TaNb5As3P3 [Imm2], neutral Ta vacancy, 48-atom cell, from the pure elements by PBEsol => E_form 3.8 eV
ZrI2Cl [Amm2], neutral I vacancy (site 3 of 3), 32-atom cell, from the pure elements by rVV10 => E_form 3.4 eV
trigonal ZrSnS2Te2 [P-3m1], neutral vacancy on the S sublattice (V(S)), 24-atom cell, from the pure elements by r2SCAN+D3(BJ) => E_form 4.0 eV
Ga6AlN7 [Cm], neutral N interstitial, 28-atom cell, from the pure elements by PBEsol => E_form 4.4 eV